Q: What does r²SCAN give for the (111) surface of NiGaCr4Se8 in F-43m (ending in half a plane of Cr over Ga and, on the other side, ending in half a plane of Cr over Ni)?
A: The average surface energy of the two slab faces is 0.69 J/m² and the mean surface stress (f_xx + f_yy)/2 (tension positive) is -0.1 N/m.

Q: What does r²SCAN give for the (101) MgZnSi2P4 surface in I-4, no. 82 (top layer half a layer of P, then Zn and, on the other side, top layer half a layer of P, then Mg)?
A: The average surface energy of the two slab faces is 1.17 J/m² and the mean surface stress (f_xx + f_yy)/2 (tension positive) is 1.5 N/m.

Q: What does r²SCAN give for the (100) G-phase Hf6Co16Si7 surface (top layer 4 Co, then Hf and, on the other side, top layer 4 Co, then Hf4Si3)?
A: The average surface energy of the two slab faces is 2.81 J/m² and the mean surface stress (f_xx + f_yy)/2 (tension positive) is 1.2 N/m.

Task: estimate the r²SCAN result for the (010) Y4RhPt3 surface in Pmm2, no. 25 (top layer Y2Pt2, then Y2RhPt and, on the other side, top layer Y2RhPt, then Y2Pt2).
Answer: average surface energy of the two slab faces 1.42 J/m² and mean surface stress (f_xx + f_yy)/2 (tension positive) 1.3 N/m

Q: What does r²SCAN give for the (001) surface of Sc4ZrO in C2/c (ending in Zr over Sc and, on the other side, ending in Sc over Sc and O)?
A: The average surface energy of the two slab faces is 1.54 J/m² and the mean surface stress (f_xx + f_yy)/2 (tension positive) is 1.0 N/m.

Task: estimate the r²SCAN result for the (001) Y3RhSi3 surface in C2/m, no. 12 (top layer Y, then Rh and, on the other side, top layer Si, then Y).
Answer: average surface energy of the two slab faces 1.28 J/m² and mean surface stress (f_xx + f_yy)/2 (tension positive) 1.7 N/m

Task: estimate the r²SCAN result for the (101) ordered Hf1.5Ti0.5Sb surface in Immm, no. 71 (top layer half a layer of Hf, then Ti and, on the other side, top layer half a layer of Hf, then Sb).
Answer: average surface energy of the two slab faces 1.65 J/m² and mean surface stress (f_xx + f_yy)/2 (tension positive) 0.5 N/m

Task: estimate the r²SCAN result for the (10-11) CaIr3Si7 surface in R-3c, no. 167 (top layer IrSi, then Ca and, on the other side, top layer Si, then Si and IrSi).
Answer: average surface energy of the two slab faces 1.72 J/m² and mean surface stress (f_xx + f_yy)/2 (tension positive) 0.7 N/m

Q: What does r²SCAN give for the (001) Co5Pt7 surface in Cm, no. 8 (top layer CoPt2, then Co2Pt and, on the other side, top layer 3 Pt, then Co2Pt)?
A: The average surface energy of the two slab faces is 1.93 J/m² and the mean surface stress (f_xx + f_yy)/2 (tension positive) is 2.8 N/m.

Q: What does r²SCAN give for the (001) surface of Y4Pd3Ge in Pmm2 (ending in Y over Pd, Pd, Y and Y and, on the other side, ending in Y over Pd and Ge)?
A: The average surface energy of the two slab faces is 1.00 J/m² and the mean surface stress (f_xx + f_yy)/2 (tension positive) is 1.4 N/m.

Task: estimate the r²SCAN+rVV10 result for the (001) GeAsTe2 surface in Pmmm, no. 47 (top layer GeTe, then AsTe and, on the other side, top layer AsTe, then GeTe).
Answer: average surface energy of the two slab faces 0.39 J/m² and mean surface stress (f_xx + f_yy)/2 (tension positive) 0.4 N/m

Task: estimate the r²SCAN result for the (011) Y3Mg2Ir2PdZn surface in Amm2, no. 38 (top layer half a layer of Mg, then YMgPd and, on the other side, top layer half a layer of Mg, then Ir).
Answer: average surface energy of the two slab faces 1.25 J/m² and mean surface stress (f_xx + f_yy)/2 (tension positive) 0.8 N/m